{"formula": "Pt3In4", "sg": "R-3m", "xc": "HSE12s", "electronic density of states near the Fermi level (within about 0.4 eV) [states/eV per atom]": 0.359}
{"formula": "BaSi", "sg": "Pnma", "xc": "r²SCAN-L", "electronic density of states near the Fermi level (within about 0.4 eV) [states/eV per atom]": 0.404}